DFT results

With PBE, we obtain for V2BS (P6_3/mmc) a density of 5.18 g/cm³, an energy above competing phases of 170 meV/atom, a cohesive energy of 5.77 eV/atom and a states at Fermi level of 0.52 per eV per atom.